Computed values

Q: What does rSCAN give for PtHgIn (P3m1, No. 156) (-3.6% biaxial strain in the (0001) plane)?
A: The DOS within ~0.2 eV of EF is 0.388 states/eV per atom.

Q: What does DFT (PBEsol) give for NbAg (Cmmm, No. 65) (on the lattice of MoAg)?
A: The DOS within ~0.2 eV of EF is 0.691 states/eV per atom, the shear modulus (VRH average) is 53.87 GPa and the polycrystalline Young's modulus (Hill) is 149.2 GPa.

Task: estimate the DFT (PBE) result for Hf2Zr2CN2 (R3m, No. 160) (-0.75% biaxial strain in the (0001) plane).
Answer: DOS within ~0.2 eV of EF 0.432 states/eV per atom, total energy per atom referenced to zero strain 1.824 meV atom⁻¹ and mean in-plane stress (negative in compression) -3.093 GPa

Q: What does DFT-LDA give for MnCoSe (F-43m, No. 216)?
A: The DOS within ~0.2 eV of EF is 0.548 states/eV per atom, the avg. Fermi velocity vF is 2.941 10⁵ m/s, the spin polarization near the Fermi level is 99.06 % and the largest local spin magnetic moment μ_spin is 3.648 Bohr magnetons.